According to r2SCAN+rVV10, monoclinic TlAl3Te5 (thallium aluminum telluride) (Cm, monoclinic) has an average volume per atom of 34 Å³ per atom.

At the TASK level, orthorhombic MgSiN2 (Pna21) shows a computed difference between the minimum direct gap and the fundamental gap with the TASK functional of 0.40 eV.